DFT results

Sr$_2$Ir$_2$CuSi$_3$ (Amm2)
functional: hybrid DFT (HSE06)
density of states within about 0.2 eV of the Fermi level: 0.329 states/eV per atom

Sc$_7$RuN$_8$ (Fmmm), close pair
functional: hybrid DFT (HSE06)
density of states within about 0.4 eV of the Fermi level: 0.044 states/eV per atom
spin polarisation near the Fermi level: -87.71 %
net spin moment of the cell: 2 μB
largest spin moment on one atom: 0.751 μB

Ti$_2$Cr (I4/mmm)
functional: DFT (r2SCAN)
calculated band gap: 0.00 eV

CaPtAl(010) (Pbcm), 7.5 Å film
functional: DFT (r2SCAN)
remark: doubtful
density of states within about 0.2 eV of the Fermi level: 0.458 states/eV per atom

Cr$_{12}$IrRh$_3$ (Fm$\bar{3}$)
functional: SevenNet-l3i5 (machine-learned potential)
volume: 12.5 Å³ per atom

Ga2Te5 (Cmc21)
functional: PET-OMat-S+D3(BJ) (machine-learned potential)
bulk modulus: 22 GPa

LiTiP$_2$O$_7$ (P2$_1$), V$_{\mathrm{Ti}}^{0}$, 44-atom cell, from the pure elements
functional: MS-PBEl
remark: doubtful: it includes the strain energy of another functional's geometry
formation energy: 4.55 eV

FeRh$_2$In(110) (Fm$\bar{3}$m), 4.4 Å film
functional: hybrid DFT (HSE06)
calculated band gap: 0.00 eV

V$_3$PdCu (I4mm), Cu$_{\mathrm{Pd}}^{0}$, 25-atom cell
functional: DFT-PBEsol
density of states within about 0.4 eV of the Fermi level: 0.888 states/eV per atom

VCrIrSi(110) (F$\bar{4}$3m), 8.2 Å film
functional: PBEsol+DMFT
largest lasting moment of a d shell in the paramagnet: 2.705 μB
largest instantaneous moment of a d shell: 3.191 μB

Sr2Ag3Zn (Fmmm)
functional: vdW-DF-cx
density of states within about 0.4 eV of the Fermi level: 0.501 states/eV per atom

Ca2V3O8 (C2/m)
functional: DFT (r2SCAN)
net magnetic moment: 0.23 μB per atom